Calculated properties

Task: estimate the SevenNet-l3i5 (machine-learned potential) result for neutral C in an interstitial position (C_i) in GaMn4Hf (space group F-43m, #216) (24-site supercell, all Δμ = 0 relative to the elemental phases).
Answer: defect formation energy 0.84 eV

Q: What does DFT-PBEsol give for a (100) film of Sc2Au2Zn3 (about 9 Å thick (on the ordered crystal's own axes), with Pt for the outermost Au)?
A: The density of states within about 0.2 eV of the Fermi level is 0.581 states/eV per atom.

Task: estimate the DFT (r2SCAN) result for a neutral S monovacancy (VS) in Ca4Sb2S (space group I-42d, #122) (28-site supercell, all Δμ = 0 relative to the elemental phases).
Answer: defect formation energy 4.80 eV

Q: What does DFT (r2SCAN) give for Li substituting for Cu in L10 AuCu (space group P4/mmm) (1 in 16)?
A: The substitution energy is -1.03 eV.